Calculated properties

When gaseous InMe(O2CH) (name: (formato)(methyl)indium) is calculated with ωB97M-V//ωB97X-D3(BJ), the energy change on structural relaxation of the cation after vertical ionization is -1.13 eV and the ΔE_relax (anion, neutral geometry → anion geometry) is -0.44 eV.

We ran HSE06 on r2SCAN geometries on interstitial Ge in amorphous Si3N4 (charge +1, Fermi level at mid-gap, mean over cells' lowest sites) (remark: not checked against measurements; a learned potential made the glass; the guest binds to a flaw of the glass in some cells; charge or spin leaves the guest in some cells) and found that its solution energy relative to a free Ge atom is -1.20 eV.

We ran B2GP-PLYP-D3(BJ)//ωB97X-D3(BJ) on electron-impact ion-pair formation from gas-phase Ir(O2CH)3 yielding Ir(O2CH)2⁺ and O2CH⁻ (remark: not checked against measurements) and found that its reaction threshold energy from thermochemistry at 0 K is 8.64 eV.

We ran harmonic transition-state theory on RPBE//rev-vdW-DF2 on the reaction Al(MeCp)Cl* → Al(MeCp)* + Cl* on Al/Sc-terminated Al3Sc(111) and found that its log10 of the forward rate constant in s⁻¹ at 200 °C is 13.0, its log10 of the forward rate constant in s⁻¹ at 300 °C is 13.1, its log10 of the forward rate constant in s⁻¹ at 400 °C is 13.1 and its log10 of the backward rate constant in site⁻¹ s⁻¹ at 300 °C and unit coverages is 9.3.

When Sb(Si) in β-trisilicon tetranitride (#176) (charge +1, no free-carrier scattering, 1e20 defects/cm³, averaged over directions) is calculated with HSE06 (partly with r2SCAN force constants) + T-matrix and Boltzmann transport (remark: the same calculation in r2SCAN missed its lab check on dopants that give free carriers; the defect's scattering is probably a little low; may not be converged in the phonon mesh; this method makes the pure crystal's conductivity far too high), the kL (T = 300 K, boundary scattering length 20 nm) is 17.6 W/(m·K), the kL (T = 300 K, boundary scattering length 100 nm) is 31.2 W/(m·K) and the kL (T = 300 K, boundary scattering length 1000 nm) is 47.1 W/(m·K).

We ran LAK ΔSCF on r2SCAN geometries on a random atom in InGaZnO4 quenched into the amorphous state at 270 K ps⁻¹ (defect-free) (remark: not checked against measurements; a learned potential made the glass) and found that its avg. ΔBE(O 1s) (7 sites bonded to 1 In + 1 Ga + 2 Zn, vs. mean O BE of the defect-free film) is 0.20 eV, its ΔEB(O 1s) averaged over the 3 sites with a first coordination shell of 1 In and 2 Zn, measured from the mean O value in the film without defects is -0.89 eV, its ΔEB(O 1s) averaged over the 5 sites with a first coordination shell of 1 In and 3 Zn, measured from the mean O value in the film without defects is -0.07 eV, its ΔEB(Zn 2p) relative to the Zn average in the defect-free film (mean of 16 sites) is -0.05 eV, its lowest Zn 2p core-level shift among 16 sites, relative to the mean Zn 2p binding energy of the defect-free film is -0.54 eV and its Zn 2p core-level binding energy shift relative to the Zn average in the defect-free film (maximum over 16 sites) is 0.57 eV.

When the reaction NHNH* → NHN* + H* on Ru(10-11) is calculated with RPBE//rev-vdW-DF2 (remark: not checked against measurements), the reaction energy E_rxn, non-interacting separate adsorbates is -0.09 eV.

When a Cl atom (bonded to Mo, and to 3 W of the surface; one of 2 alike) of intact adsorbed MoCl5 on pristine tungsten (110) substrate (coverage 0.88 per nm²) is calculated with PBEsol ΔSCF on r2SCAN+rVV10 geometries (remark: its lab check passed, but had no case like this; may be in another magnetic state; at best metastable, as a reacted form is lower), the EB(Cl 2p3/2) (EF = 0, calibrated to one experimental line) is 199.61 eV.

We ran optB88-vdW//r2SCAN+rVV10 on the reaction O-H* + SiH3Me → O-SiH2Me* + H2 (SiH3Me = methylsilane) on methylated a-SiO2 (SiOCH model) with 2.8 Si-CH3 and 1.4 OH per nm² (1.45 nm² cell) (remark: r2SCAN+rVV10 missed its lab check on barriers; one patch of a glass that a learned potential made; the slab may have a lower form) and found that its ΔE‡ (from the adsorbed state) is 1.69 eV and its ΔE‡ relative to the separated reactants is 1.12 eV.

When the reaction HCl* → Cl* + H* on Al/Ni-terminated NiAl(110) precovered with 8.5 O per nm² (0.94 nm² cell) is calculated with optB88-vdW//rev-vdW-DF2 (remark: the same calculation in rev-vdW-DF2 missed its lab check on clean surfaces' barriers; the barrier may be too high, as the path starts above the reactants' lowest state; the surface itself rearranges; the layer rearranges into a higher form than its reference, and a lower one may exist), the barrier height from the adsorbed reactant to the transition state is 0.59 eV, the apparent activation barrier, referenced to the gas-phase reactant is 0.26 eV and the ΔETS relative to the clean surface (gas-phase reference for both) is 0.34 eV.

When the aqueous oxidation of the Si-Si bond of Si(SiH3)(OH)2-SiH3 (a cluster model of silicon) by peracetic acid with HF (3 further explicit waters, etchant at 1 mol/L, its parts already together, multistep oxidation) is calculated with ωB97M-V/SMD//B3LYP-D4 (remark: this method missed its lab check), the electronic energy of the reactant complex relative to the isolated reactants is -46.4 kJ mol⁻¹, the ΔE_elec of TS1 (Si–O formation, H transfer) vs. separated reactants is 2.0 kJ mol⁻¹, the E_elec rel. to isolated reactants (INT, adduct) is -6.0 kJ mol⁻¹, the electronic energy of the second transition state relative to the separated reactants (Si-O forms, Si-Si breaks, O-O breaks and 3 H transfers) is 14.6 kJ/mol and the electronic energy change from the isolated reactants to the product complex is -601.7 kJ mol⁻¹.

We ran r2SCAN + harmonic transition-state theory on migration of the carbon interstitial in TiAl3 (titanium trialuminide) (#139) (in the slowest direction, nearly isotropic) (remark: not checked against measurements) and found that its log10 diffusivity (m²/s, T = 100 °C) is -36.0, its log10 diffusivity (m²/s, T = 400 °C) is -22.2, its log10 diffusivity (m²/s, T = 800 °C) is -15.9, its effective activation energy of diffusivity, −kB d(ln D)/d(1/T), at 400 °C is 2.29 eV and its common logarithm of the diffusion frequency factor D₀ in m²/s at 400 °C is -5.0.

When the solution-phase reaction H3PO4 + SiF2(OH)(NHSiH3) → SiH3(NH2) + SiF2(OH)(OP(O)(OH)2) with water as the solvent (undissociated molecules at 1 mol/L in pure water, no explicit solvent) is calculated with LC-ωPBE-D3(BJ)/SMD//B3LYP-D4 (remark: checked against only a few measurements), the ΔrG(25 °C) is -8.5 kJ mol⁻¹.

When polar orthorhombic (Pca21) HfO2 with Nd on 6.25% of the cation sites and compensating vacancies on 1.56% of the O sites ((111) film at 0% biaxial strain, one quasi-random Hf30Nd2O63 cell) is calculated with r2SCAN+rVV10 (remark: not checked against measurements), the a-axis lattice parameter is 5.254 angstrom, the b-axis lattice parameter is 5.043 angstrom and the unit-cell dimension along the c axis is 5.088 angstrom.

When the intermediate in the aqueous cleavage of the Si-O bond of Si(OH)2-O in the ring Si(OH)2O(SiH2O)3 (a cluster model of SiO2) by HF with H3O⁺ (3 further explicit waters, etchant at 1 mol/L, its parts already together, associative path; at this point: adduct) is calculated with B3LYP-D4/C-PCM, the internuclear distance of the scissile Si–O bond to the leaving group is 1.669 angstrom, the length of the new Si-F bond is 1.712 angstrom and the angle of the new bond relative to the bond to the leaving group is 92 deg.

We ran rev-vdW-DF2//r2SCAN+rVV10 on the reaction HF(g) → HF(surface, split or whole) on initially bare GaN(10-10), after adsorbing 6.1 HF per nm² (0.99 nm² cell) (remark: not checked against measurements) and found that its ΔEr averaged over coverage from 0 to this value is -2.57 eV and its mean differential reaction energy over the coverage step from 4.1 per nm² to this coverage is -2.39 eV.